Relaxed structures from a DFT study of interstitial H near the interface of Al2O3 on Si(001)

They can include metastable forms and reference structures, such as a clean host or a free molecule. Learned potentials proposed many of the starting structures, and made any amorphous part.

A periodic cell (Al54H5O93Si104, net moment 1 μB), relaxed in r2SCAN:
256
Lattice="10.8885 0 0 0 10.8885 0 0.0498 0.3116 31.9149" pbc="T T T"
O 4.064 7.077 0.085
Si 8.376 2.565 0.539
Si 0.263 5.284 0.509
Si 5.134 5.904 0.517
Si 6.025 10.416 0.482
Si 7.761 8.748 0.609
Si 10.711 0.42 0.669
Si 2.591 3.182 0.658
Si 3.068 8.24 0.685
Si 6.893 1.313 1.835
Si 1.417 6.943 1.787
Si 6.843 6.95 1.81
Si 1.463 1.534 1.922
Si 9.6 4.139 1.855
Si 9.523 9.668 1.86
Si 4.136 4.317 1.96
Si 4.339 9.653 1.98
Si 5.547 2.816 3.136
Si 8.244 5.567 3.138
Si 2.873 0.137 3.205
Si 0.07 8.291 3.153
Si 8.246 0.109 3.328
Si 0.047 2.831 3.299
Si 2.745 5.637 3.289
Si 5.58 8.24 3.344
Si 6.902 4.188 4.522
Si 9.603 6.926 4.54
Si 1.461 9.648 4.527
Si 4.195 1.504 4.578
Si 1.429 4.217 4.619
Si 9.615 1.468 4.66
Si 4.154 6.927 4.651
Si 6.929 9.604 4.676
Si 0.121 0.094 5.945
Si 2.818 2.844 5.944
Si 5.542 5.529 5.929
Si 0.071 5.58 5.947
Si 5.542 0.116 5.954
Si 8.244 2.857 5.955
Si 8.294 8.25 5.989
Si 2.8 8.309 5.954
Si 1.471 1.462 7.312
Si 6.903 1.471 7.317
Si 4.19 4.186 7.303
Si 9.621 4.206 7.315
Si 1.459 6.927 7.31
Si 6.907 6.881 7.315
Si 4.181 9.639 7.319
Si 9.663 9.627 7.317
Si 2.838 0.109 8.675
Si 8.288 0.102 8.661
Si 0.095 2.824 8.667
Si 5.54 2.831 8.664
Si 8.274 5.548 8.689
Si 2.835 5.55 8.657
Si 5.543 8.249 8.673
Si 0.122 8.283 8.68
Si 4.186 1.48 10.027
Si 1.472 4.19 10.016
Si 6.927 4.157 10.024
Si 9.645 6.933 10.025
Si 1.496 9.624 10.035
Si 6.926 9.618 10.014
Si 9.631 1.459 10.054
Si 4.212 6.857 10.059
Si 5.591 0.14 11.344
Si 2.818 2.824 11.391
Si 8.249 2.812 11.424
Si 5.607 5.482 11.424
Si 0.113 5.563 11.362
Si 2.841 8.236 11.383
Si 8.28 8.262 11.4
Si 0.136 10.984 11.388
Si 4.243 9.641 12.635
Si 9.614 4.237 12.713
Si 9.647 9.64 12.741
Si 6.901 1.443 12.823
Si 1.444 1.494 12.77
Si 4.261 4.067 12.771
Si 6.989 6.846 12.784
Si 1.478 6.873 12.761
Si 2.938 5.496 14.032
Si 5.65 8.346 13.976
Si 2.87 10.949 13.994
Si 8.356 0.152 14.139
Si 0.025 2.902 14.087
Si 0.041 8.209 14.097
Si 8.325 5.484 14.24
Si 5.512 2.69 14.296
Si 4.284 6.996 15.264
Si 1.417 9.673 15.281
Si 1.577 4.126 15.376
Si 7.136 9.502 15.352
Si 9.52 1.653 15.561
Si 6.89 4.109 15.6
Si 9.71 6.881 15.648
Si 4.115 1.166 15.661
Si 0.472 0.567 16.425
Si 2.74 8.227 16.497
Si 2.222 2.192 16.618
Si 5.799 5.899 16.644
Si 0.677 5.821 16.706
Si 8.111 8.083 16.974
O 1.75 7.054 17.116
Si 7.894 2.6 17.18
O 6.946 6.936 17.26
H 5.96 9.772 17.345
Si 4.709 10.531 17.492
O 6.958 1.327 17.614
O 3.619 9.09 17.743
H 0.165 0.21 17.842
H 5.004 5.407 17.786
O 0.482 5.115 18.167
O 2.157 2.345 18.283
O 8.586 8.789 18.339
O 8.324 3.361 18.533
O 4.729 0.418 18.927
Al 1.565 0.879 19.347
Al 0.955 3.651 19.255
O 1.566 10.035 19.311
Al 6.934 0.903 19.356
O 5.33 7.661 19.504
Al 3.656 8.355 19.474
O 8.7 0.618 19.701
O 0.261 2.06 19.691
O 2.382 4.667 19.693
Al 1.085 6.069 19.747
O 5.303 4.741 19.841
O 7.839 5.632 19.875
O 2.198 7.5 19.909
Al 8.595 9.656 19.901
Al 6.167 6.189 19.976
O 10.653 7.255 20.114
Al 7.618 3.774 20.172
O 6.793 10.119 20.159
O 6.527 2.306 20.34
Al 0.81 8.813 20.357
O 0.062 4.745 20.488
Al 4.242 0.209 20.633
Al 3.822 4.452 20.619
O 2.703 1.058 20.7
Al 9.768 1.601 20.675
Al 9.094 6.603 20.709
O 4.198 9.366 20.815
O 10.148 9.681 20.785
Al 5.977 8.706 20.961
O 8.067 8.137 21.069
O 9.042 3.138 21.236
O 4.054 3.059 21.675
O 6.029 6.741 21.715
O 5.2 0.743 22
O 3.369 5.574 22.018
O 10.562 0.957 22.1
Al 2.62 2.077 22.116
Al 5.8 2.524 22.075
O 6.881 4.089 22.058
Al 10.466 4.392 22.148
O 1.341 9.239 22.125
O 1.395 3.344 22.263
O 9.042 5.684 22.257
Al 10.585 10.054 22.517
Al 4.634 6.525 22.745
O 6.196 9.183 22.734
O 7.333 1.704 22.946
Al 8.154 8.474 22.868
Al 8.293 3.149 23.001
Al 2.13 4.766 22.997
O 0.671 5.703 23.029
Al 6.644 10.971 22.953
Al 7.218 5.589 23.097
O 9.948 8.349 23.189
O 3.95 7.982 23.331
O 8.323 10.245 23.252
O 2.038 1.091 23.426
Al 2.403 8.809 23.422
O 10.035 3.173 23.534
Al 0.261 1.734 23.682
O 5.462 5.589 23.95
O 7.604 7.178 23.944
O 5.262 2.762 23.98
Al 10.857 7.044 23.962
O 7.907 4.373 24.328
Al 4.958 9.225 24.285
O 10.678 10.847 24.291
O 2.935 4.119 24.404
O 1.428 7.901 24.598
O 3.203 9.894 24.622
O 5.751 10.853 24.559
Al 4.704 4.237 24.691
Al 9.064 10.487 24.857
Al 2.155 0.492 25.135
Al 5.067 1.458 25.105
O 10.221 6.178 25.361
O 0.973 2.05 25.455
Al 8.842 5.079 25.601
Al 7.352 7.689 25.641
O 3.439 1.629 25.737
O 5.67 8.314 25.658
O 8.504 9.052 25.716
Al 2.27 3.198 25.885
O 8.526 0.623 26.202
Al 1.935 8.424 26.248
O 7.692 6.121 26.449
O 1.44 10.213 26.437
O 4.445 4.373 26.473
O 1.819 4.956 26.515
O 5.863 2.055 26.576
O 9.84 4.246 26.826
O 3.425 7.463 26.774
Al 0.248 5.742 26.921
Al 3.35 5.724 27.077
Al 7.33 1.391 27.195
O 0.745 7.517 27.206
Al 5.158 8.131 27.432
Al 8.193 9.763 27.383
Al 4.689 2.883 27.671
O 7.213 8.304 27.709
Al 0.389 10.879 27.729
O 2.704 2.94 27.769
Al 9.657 2.99 28.007
O 9.915 9.735 27.956
O 7.946 2.661 28.194
Al 7.586 6.601 28.181
O 7.02 10.903 28.224
O 5.618 6.552 28.259
O 10.585 1.521 28.352
O 4.644 9.443 28.392
Al 10.601 8.145 28.507
O 9.401 6.899 28.557
O 0.498 5.228 28.685
O 4.403 1.368 28.771
O 5.572 3.788 28.948
O 3.284 5.305 28.865
O 1.783 10.948 28.914
Al 2.676 1.557 28.951
Al 1.884 4.209 28.956
Al 5.424 10.77 29.125
O 7.935 5.228 29.296
Al 4.978 5.41 29.415
Al 7.25 3.646 29.54
Al 9.789 5.412 29.627
O 9.897 3.522 29.695
O 1.621 2.682 29.924
O 0.557 8.583 29.891
Al 10.823 2.062 30.185
Al 1.415 9.938 30.359
O 5.703 10.93 30.837
O 0.401 0.412 31.02
O 5.546 5.536 31.019
H 8.229 8.689 31.136
O 7.531 3.155 31.155
O 10.301 6.015 31.168
H 3.463 2.884 31.49
O 2.651 9.599 31.466
O 9.787 1.961 31.869
O 1.538 4.562 31.908

A periodic cell (Al54H5O93Si104, charge +1), relaxed in r2SCAN:
256
Lattice="10.8885 0 0 0 10.8885 0 0.0498 0.3116 31.9149" pbc="T T T"
O 1.466 4.237 0.018
O 4.035 7.071 0.103
Si 8.365 2.564 0.543
Si 0.246 5.282 0.52
Si 5.112 5.903 0.528
Si 6.005 10.414 0.486
Si 7.737 8.743 0.624
Si 10.695 0.422 0.675
Si 2.569 3.173 0.683
Si 3.045 8.237 0.703
Si 6.868 1.316 1.836
Si 1.389 6.943 1.802
Si 6.811 6.953 1.829
Si 1.434 1.532 1.944
Si 9.573 4.143 1.864
Si 9.495 9.671 1.87
Si 4.111 4.319 1.975
Si 4.316 9.657 1.991
Si 5.516 2.812 3.145
Si 2.842 0.132 3.219
Si 8.21 5.565 3.15
Si 0.035 8.289 3.164
Si 8.21 0.109 3.337
Si 0.012 2.832 3.312
Si 2.713 5.636 3.303
Si 5.546 8.243 3.361
Si 6.863 4.187 4.532
Si 1.422 9.647 4.538
Si 4.158 1.505 4.59
Si 1.39 4.219 4.633
Si 9.564 6.927 4.551
Si 9.573 1.471 4.671
Si 4.115 6.93 4.664
Si 6.887 9.611 4.695
Si 5.499 5.527 5.938
Si 0.077 0.094 5.953
Si 5.491 0.119 5.978
Si 2.775 2.842 5.956
Si 8.199 2.856 5.968
Si 0.027 5.58 5.962
Si 8.251 8.249 6.002
Si 2.754 8.308 5.967
Si 1.42 1.463 7.323
Si 6.854 1.479 7.335
Si 4.142 4.189 7.312
Si 9.569 4.207 7.329
Si 1.411 6.931 7.324
Si 6.858 6.882 7.326
Si 4.12 9.641 7.341
Si 9.616 9.63 7.327
Si 2.767 0.107 8.701
Si 8.235 0.101 8.669
Si 0.041 2.822 8.678
Si 5.487 2.84 8.682
Si 8.219 5.547 8.705
Si 2.784 5.55 8.665
Si 5.488 8.249 8.681
Si 0.068 8.286 8.694
Si 4.129 1.48 10.031
Si 1.415 4.193 10.02
Si 9.591 6.933 10.036
Si 6.871 9.618 10.02
Si 9.566 1.46 10.065
Si 6.867 4.17 10.053
Si 4.152 6.865 10.069
Si 1.409 9.629 10.077
Si 5.533 0.135 11.345
Si 2.756 2.821 11.384
Si 8.188 2.808 11.439
Si 0.055 5.562 11.371
Si 2.775 8.233 11.398
Si 8.219 8.263 11.41
Si 0.03 10.988 11.438
Si 5.541 5.505 11.45
Si 4.181 9.646 12.636
Si 9.557 4.232 12.717
Si 6.829 1.434 12.833
Si 1.377 1.503 12.767
Si 4.19 4.071 12.761
Si 1.413 6.872 12.775
Si 6.953 6.856 12.815
Si 9.536 9.62 12.812
Si 2.867 5.48 14.03
Si 5.563 8.345 14.001
Si 2.792 10.946 13.975
Si 10.858 2.903 14.088
Si 10.871 8.205 14.13
Si 8.231 0.168 14.24
Si 5.456 2.713 14.273
Si 8.275 5.467 14.255
Si 4.237 6.948 15.264
Si 1.366 9.68 15.295
Si 1.505 4.134 15.384
Si 7.037 9.442 15.479
Si 4.009 1.232 15.602
Si 9.491 1.659 15.581
Si 6.841 4.085 15.603
Si 9.669 6.846 15.663
Si 0.42 0.556 16.467
Si 2.716 8.219 16.463
Si 2.147 2.209 16.624
Si 0.649 5.824 16.731
Si 5.737 5.846 16.661
H 5.981 9.922 16.838
Si 8.089 7.981 17.041
O 1.712 7.075 17.106
Si 7.883 2.602 17.177
O 6.909 6.847 17.306
Si 4.633 10.587 17.37
O 6.994 1.291 17.602
O 3.699 9.104 17.655
H 4.902 5.362 17.775
H 0.109 0.185 17.875
O 0.509 5.11 18.184
O 2.197 2.34 18.282
O 8.58 8.732 18.367
O 8.305 3.378 18.516
O 4.793 0.324 18.847
Al 1.005 3.653 19.283
O 1.648 10.033 19.282
Al 1.616 0.88 19.361
Al 7.01 0.9 19.357
O 5.378 7.689 19.449
Al 3.71 8.381 19.445
O 8.759 0.606 19.687
O 0.308 2.057 19.691
O 2.443 4.672 19.673
O 5.374 4.753 19.824
Al 1.145 6.072 19.755
O 7.892 5.654 19.875
Al 6.219 6.219 19.944
O 2.257 7.511 19.865
Al 8.638 9.641 19.92
O 10.713 7.254 20.119
Al 7.627 3.792 20.174
O 6.834 10.12 20.153
O 6.556 2.296 20.323
Al 0.873 8.816 20.347
O 0.127 4.746 20.503
Al 4.319 0.203 20.602
Al 3.886 4.463 20.606
O 2.789 1.069 20.672
Al 9.81 1.603 20.675
Al 9.147 6.612 20.723
O 4.244 9.367 20.803
O 10.212 9.684 20.76
Al 6.013 8.7 20.968
O 8.124 8.147 21.078
O 9.071 3.137 21.21
O 4.114 3.069 21.661
O 6.041 6.793 21.669
O 5.248 0.742 21.985
O 6.924 4.097 22.042
O 3.415 5.583 21.997
O 10.611 0.95 22.087
Al 2.691 2.074 22.11
Al 5.844 2.522 22.076
O 1.393 9.238 22.111
O 1.461 3.341 22.247
Al 10.519 4.402 22.159
O 9.091 5.679 22.259
Al 10.632 10.048 22.51
Al 4.676 6.538 22.73
O 6.243 9.19 22.733
O 7.377 1.708 22.928
Al 8.194 8.48 22.88
Al 8.345 3.146 22.984
Al 2.184 4.767 22.986
O 0.722 5.702 23.032
Al 6.689 10.973 22.955
Al 7.273 5.578 23.11
O 9.993 8.346 23.176
O 8.374 10.253 23.242
O 3.99 7.99 23.325
O 2.09 1.082 23.407
Al 2.443 8.815 23.424
O 10.086 3.169 23.508
Al 0.316 1.73 23.668
O 5.511 5.584 23.917
O 7.641 7.174 23.939
O 5.306 2.763 23.971
Al 10.9 7.045 23.966
O 7.957 4.359 24.321
Al 4.994 9.232 24.286
O 10.727 10.845 24.279
O 2.983 4.127 24.395
O 1.464 7.911 24.597
O 3.243 9.899 24.621
O 5.791 10.86 24.553
Al 4.75 4.243 24.685
Al 9.111 10.492 24.854
Al 2.196 0.496 25.131
Al 5.106 1.464 25.104
O 1.017 2.055 25.428
O 10.253 6.178 25.358
Al 8.877 5.075 25.604
Al 7.386 7.689 25.643
O 5.703 8.31 25.649
O 3.476 1.637 25.727
O 8.54 9.053 25.698
Al 2.309 3.205 25.877
O 8.557 0.622 26.196
Al 1.968 8.429 26.252
O 7.716 6.111 26.44
O 1.478 10.222 26.438
O 4.48 4.378 26.465
O 1.849 4.956 26.508
O 5.898 2.06 26.573
O 9.875 4.241 26.823
O 3.458 7.463 26.767
Al 0.279 5.743 26.923
Al 3.38 5.725 27.072
Al 7.362 1.39 27.193
O 0.778 7.518 27.206
Al 5.187 8.13 27.424
Al 8.223 9.765 27.37
Al 4.719 2.885 27.669
O 7.248 8.299 27.684
Al 0.42 10.878 27.732
O 2.732 2.94 27.763
O 9.944 9.734 27.942
Al 9.685 2.99 28.008
O 7.974 2.662 28.191
Al 7.611 6.596 28.174
O 7.05 10.9 28.22
O 10.615 1.523 28.349
O 5.65 6.557 28.26
O 4.674 9.444 28.378
O 9.429 6.892 28.541
Al 10.624 8.144 28.501
O 0.525 5.225 28.686
O 4.43 1.369 28.764
O 5.596 3.793 28.946
Al 1.913 4.208 28.947
O 3.311 5.307 28.858
O 1.805 10.949 28.926
Al 2.703 1.557 28.951
Al 5.449 10.769 29.119
O 7.957 5.229 29.296
Al 5.002 5.415 29.416
Al 7.273 3.645 29.535
Al 9.811 5.412 29.625
O 9.917 3.521 29.698
O 1.647 2.685 29.92
O 0.562 8.589 29.893
Al 10.846 2.067 30.188
Al 1.416 9.944 30.369
O 5.699 10.922 30.838
O 0.402 0.42 31.03
O 5.54 5.543 31.031
O 7.531 3.154 31.154
O 10.302 6.017 31.17
H 8.208 8.677 31.154
H 3.446 2.864 31.525
O 2.637 9.602 31.49
O 9.779 1.964 31.879

A periodic cell (Al54H5O93Si104, charge +1), relaxed in r2SCAN:
256
Lattice="10.8885 0 0 0 10.8885 0 0.0498 0.3116 31.9149" pbc="T T T"
O 1.449 4.24 0.015
O 4.022 7.081 0.097
Si 8.36 2.567 0.542
Si 0.234 5.289 0.517
Si 5.095 5.913 0.528
Si 5.992 10.425 0.487
Si 7.719 8.754 0.628
Si 10.682 0.424 0.677
Si 2.554 3.182 0.686
Si 3.035 8.247 0.701
Si 6.849 1.332 1.832
Si 1.371 6.958 1.794
Si 6.789 6.968 1.832
Si 1.416 1.544 1.945
Si 9.555 4.158 1.859
Si 9.474 9.685 1.874
Si 4.088 4.337 1.976
Si 4.298 9.673 1.989
Si 5.495 2.832 3.138
Si 8.189 5.58 3.145
Si 2.822 0.147 3.217
Si 0.015 8.304 3.159
Si 8.185 0.127 3.336
Si 10.877 2.847 3.308
Si 2.688 5.656 3.299
Si 5.523 8.262 3.362
Si 6.835 4.211 4.527
Si 9.535 6.95 4.545
Si 1.394 9.669 4.533
Si 4.131 1.532 4.58
Si 1.359 4.243 4.626
Si 9.542 1.495 4.666
Si 4.083 6.956 4.66
Si 6.857 9.637 4.694
Si 0.045 0.118 5.946
Si 2.744 2.868 5.945
Si 5.467 5.554 5.93
Si 5.46 0.154 5.969
Si 8.167 2.884 5.962
Si 10.883 5.606 5.954
Si 2.721 8.333 5.964
Si 8.22 8.275 5.994
Si 1.383 1.495 7.31
Si 6.817 1.516 7.332
Si 4.102 4.221 7.3
Si 9.53 4.242 7.321
Si 6.819 6.916 7.316
Si 1.367 6.963 7.319
Si 4.082 9.682 7.324
Si 9.578 9.661 7.32
Si 2.719 0.135 8.687
Si 8.198 0.136 8.662
Si 5.444 2.88 8.674
Si 10.891 2.857 8.662
Si 2.744 5.584 8.652
Si 8.178 5.584 8.694
Si 0.02 8.316 8.691
Si 5.453 8.302 8.66
Si 4.083 1.508 10.008
Si 1.364 4.233 10.007
Si 6.812 4.225 10.043
Si 4.099 6.934 10.031
Si 9.532 6.975 10.037
Si 6.835 9.656 10.018
Si 9.527 1.504 10.051
Si 1.357 9.668 10.069
Si 5.48 0.169 11.33
Si 10.855 0.126 11.435
Si 2.708 2.849 11.354
Si 8.14 2.854 11.412
Si 5.504 5.619 11.408
Si 10.892 5.607 11.36
Si 2.716 8.27 11.385
Si 8.173 8.309 11.427
Si 4.143 9.662 12.62
Si 1.321 1.536 12.748
Si 4.115 4.197 12.652
Si 9.486 4.29 12.697
Si 6.792 1.469 12.797
Si 1.341 6.927 12.773
Si 6.865 6.954 12.848
Si 9.481 9.67 12.842
Si 2.732 10.929 13.948
Si 10.782 2.938 14.043
Si 2.781 5.513 14
Si 5.451 2.903 14.104
Si 5.459 8.4 14.078
Si 8.224 5.555 14.241
Si 10.839 8.269 14.166
Si 8.108 0.154 14.254
Si 3.811 1.646 15.228
Si 1.361 4.218 15.347
Si 4.105 6.958 15.264
Si 1.388 9.672 15.382
Si 9.446 1.648 15.512
Si 6.782 4.174 15.579
Si 9.556 6.941 15.688
Si 6.749 9.636 15.666
Si 0.373 0.579 16.438
H 4.553 1.005 16.567
Si 2.012 2.304 16.568
Si 2.66 8.151 16.63
Si 5.64 5.899 16.661
Si 0.486 5.835 16.76
Si 7.946 8.084 17.043
Si 7.938 2.695 17.074
O 1.543 7.045 17.169
Si 5.735 0.239 17.277
O 6.824 6.887 17.288
O 6.979 1.319 17.575
H 4.833 5.381 17.782
O 3.615 8.725 17.793
H 0.061 0.276 17.86
O 2.231 2.328 18.21
O 0.443 5.039 18.185
O 8.47 8.777 18.395
O 8.299 3.326 18.488
O 5.237 0.275 18.845
Al 1.651 0.866 19.296
Al 1.021 3.657 19.282
O 1.536 10.045 19.264
Al 3.786 8.255 19.457
O 8.811 0.589 19.642
Al 7.06 0.857 19.553
O 2.475 4.663 19.633
O 5.497 7.639 19.572
O 0.365 2.053 19.682
Al 1.174 6.074 19.744
O 5.404 4.728 19.82
O 7.954 5.594 19.878
Al 6.291 6.157 20.028
O 2.286 7.48 19.986
Al 8.679 9.588 19.974
O 10.721 7.243 20.074
Al 7.684 3.766 20.185
O 6.593 2.311 20.343
Al 0.904 8.8 20.359
O 6.964 10.133 20.422
O 0.184 4.746 20.534
Al 4.415 11.052 20.529
O 2.897 1.052 20.553
Al 3.909 4.438 20.592
Al 9.873 1.572 20.659
Al 9.201 6.563 20.731
O 4.302 9.348 20.761
O 10.221 9.64 20.811
Al 6.06 8.654 21.032
O 8.159 8.066 21.107
O 9.112 3.098 21.187
O 4.146 3.041 21.647
O 6.128 6.671 21.77
O 5.275 0.72 21.958
O 3.454 5.532 22.004
O 10.664 0.92 22.07
Al 2.747 1.997 22.057
Al 5.868 2.505 22.103
O 6.965 4.063 22.058
O 1.425 9.229 22.123
O 1.509 3.266 22.247
Al 10.552 4.386 22.179
O 9.138 5.641 22.27
Al 10.669 10.021 22.533
Al 4.702 6.478 22.771
O 6.26 9.126 22.783
O 7.412 1.666 22.913
Al 8.26 8.424 22.906
Al 6.724 10.921 22.921
Al 8.375 3.115 22.986
Al 2.227 4.699 22.984
O 0.77 5.644 23.063
Al 7.283 5.557 23.121
O 10.047 8.304 23.198
O 8.409 10.205 23.241
O 4.018 7.951 23.311
O 2.148 1.02 23.37
Al 2.476 8.779 23.424
O 10.118 3.136 23.491
Al 0.375 1.716 23.633
O 5.339 2.73 23.973
O 5.534 5.55 23.979
Al 0.06 7 23.982
O 7.696 7.132 23.97
O 7.989 4.326 24.326
Al 5.028 9.195 24.29
O 10.751 10.831 24.273
O 3.018 4.09 24.407
O 5.82 10.833 24.532
O 1.506 7.873 24.604
O 3.275 9.853 24.634
Al 4.778 4.197 24.713
Al 9.134 10.478 24.854
Al 2.23 0.464 25.112
Al 5.134 1.425 25.102
O 1.059 2.03 25.387
O 10.279 6.155 25.372
Al 8.897 5.057 25.608
O 3.505 1.602 25.722
Al 7.414 7.666 25.66
O 5.728 8.28 25.657
O 8.56 9.041 25.704
Al 2.334 3.175 25.878
O 8.584 0.611 26.196
Al 2 8.41 26.253
O 1.499 10.204 26.431
O 4.496 4.34 26.485
O 1.869 4.929 26.513
O 7.734 6.083 26.451
O 5.915 2.032 26.574
O 9.897 4.218 26.823
O 3.483 7.435 26.773
Al 0.301 5.724 26.931
Al 3.398 5.698 27.077
Al 7.382 1.368 27.192
O 0.808 7.501 27.213
Al 5.203 8.102 27.426
Al 8.245 9.743 27.376
Al 4.736 2.855 27.677
O 7.272 8.276 27.689
Al 0.437 10.859 27.722
O 2.738 2.905 27.76
O 9.967 9.713 27.944
Al 9.699 2.969 28.003
O 7.988 2.643 28.188
Al 7.628 6.574 28.18
O 7.069 10.879 28.22
O 10.634 1.506 28.339
O 5.668 6.533 28.266
O 4.694 9.421 28.376
O 9.452 6.866 28.53
Al 10.646 8.122 28.504
O 0.543 5.205 28.692
O 4.44 1.343 28.762
Al 1.927 4.181 28.942
O 3.327 5.278 28.86
O 1.809 10.926 28.929
Al 2.712 1.529 28.954
O 5.609 3.769 28.954
Al 5.464 10.748 29.116
O 7.971 5.211 29.301
Al 5.016 5.392 29.421
Al 7.29 3.626 29.53
Al 9.824 5.392 29.621
O 9.926 3.503 29.693
O 1.66 2.663 29.924
O 0.562 8.565 29.91
Al 10.856 2.053 30.185
Al 1.403 9.932 30.374
O 5.7 10.918 30.834
O 0.388 0.41 31.031
O 5.534 5.543 31.039
O 7.529 3.143 31.15
O 10.291 6.015 31.165
H 8.187 8.687 31.158
H 3.439 2.871 31.536
O 2.634 9.618 31.49
O 9.775 1.968 31.882
